Computed values

r2SCAN, against HSE06's band edges run on ZnAlAsS in Pca2₁, Cu_Zn defect finished: height of Cu's acceptor level above the valence-band top = 0.97 eV, defect's deepest level, from the nearer band edge = 0.97 eV